{"formula": "double perovskite Ba2MgTeO6(100) slab", "case": "terminated by a half-occupied layer of Ba over O, from the bulk band edges", "xc": "hybrid DFT (HSE06)", "EA [eV]": 1.01}
{"formula": "Ba2InAlSe5(100) slab", "sg": "Cmc2_1, #36", "case": "terminated by Ba2InAlSe5 over Ba2InAlSe5, from the bulk band edges", "xc": "hybrid DFT (HSE06)", "EA [eV]": 3.22}
{"formula": "ordered Ba0.25Sr0.75TiO3(100) slab", "sg": "I4mm, #107", "case": "terminated by a half-occupied layer of Ti4O8 over BaSr3O4, from the bulk band edges", "xc": "hybrid DFT (HSE06)", "EA [eV]": 3.15}
{"formula": "CaMoO4(001) slab", "sg": "C2/m, #12", "case": "terminated by O over Mo, from the bulk band edges", "xc": "DFT (r2SCAN)", "EA [eV]": 3.80}